Computed values

| compound | symmetry | theory | wavenumber of the highest-lying longitudinal polar phonon [1/cm] |
|---|---|---|---|
| GeO | Pmn21 | r2SCAN and r2SCAN+rVV10 | 705 |
| Bi4SnTe7 | P-3m1 | r2SCAN and r2SCAN+rVV10 | 143 |